Within LDA, a (100) slab of ZrCuGeAs in P4/nmm (slab thickness = 5.5 Å) (remark: doubtful: it includes the strain energy of another functional's geometry) is found to have a surface energy γ of 1.88 J/m2.
Within HSE06, a (11-20) slab of TaCrAlC in P-6m2 (slab thickness = 7.4 Å) (remark: doubtful: it includes the strain energy of another functional's geometry) is found to have a surface energy γ of 2.53 J/m2.
Within r2SCAN, a (100) slab of Sc4FeRh3 in I4/mmm (slab thickness = 4.5 Å) (remark: doubtful) is found to have a surface energy γ of 1.59 J/m2.
The (010) surface of Ti4TaRu in C2/m (4.5 Å film) was studied in MACE-MPA-0 (machine-learned potential), where its surface energy γ equals 1.84 J/m2.
A (11-20) slab of Ag3Al in P-6m2 (slab thickness = 7.2 Å) was studied in r2SCAN, where its surface energy γ equals 1.07 J/m2.
Within HSE06, a (110) slab of RuCo2Al in Fm-3m (slab thickness = 4.1 Å) (remark: doubtful: it includes the strain energy of another functional's geometry) is found to have a surface energy γ of 2.31 J/m2.
A (100) slab of potassium cuprate(III) (KCuO2) in Cmcm (slab thickness = 8.9 Å) was studied in r²SCAN+D3(BJ)-ATM, where its surface energy γ equals 0.36 J/m2.
A (100) slab of Zr2ZnAl in I4/mmm (slab thickness = 6.4 Å) was studied in HSE06 (remark: doubtful: it includes the strain energy of another functional's geometry), where its surface energy γ equals 1.68 J/m2.